At the r2SCAN meta-GGA level, BaCaPb2Sn2 (space group R-3m) shows a cell volume per atom of 35.2 Å³/atom.